First-principles data

## a single Cu adatom on W(110) under 3% of biaxial tension
RPBE results
remark: not checked against measurements
adatom migration barrier for hopping in the most favorable direction: 0.276 eV

## a single Cu adatom on Cu(111) with a quarter monolayer of I
GGA-PBEsol results
remark: not checked against measurements; the added element's arrangement is assumed
adatom migration barrier for hopping in the most favorable direction: 0.120 eV

## isolated Ru adatom on one Ag layer pseudomorphic with Mo(110)
GGA-PBEsol results
remark: not checked against measurements; the clean slab's structure differs between functionals; the added element's arrangement is assumed
adatom migration barrier for hopping in the most favorable direction: 0.377 eV
E_a for exchange with a surface atom: 0.841 eV

## single Ru adatom on 2 ML pseudomorphic Au/Ru(0001)
RPBE results
remark: not checked against measurements; the adatom is metastable, as it's lower once it enters or rearranges the surface; the added element's arrangement is assumed
adatom migration barrier for hopping in the most favorable direction: 0.757 eV

## single Ru adatom on the Co(0001) surface whose outermost layer is one-quarter Ga
RPBE results
remark: not checked against measurements; the added element's arrangement is assumed
adatom migration barrier for hopping in the most favorable direction: 0.603 eV
E_a for exchange with a surface atom: 1.131 eV

## single Cu adatom on the Ta(110) surface whose outermost layer is one-quarter Mo
RPBE results
remark: not checked against measurements; the added element's arrangement is assumed
adatom migration barrier for hopping in the most favorable direction: 0.356 eV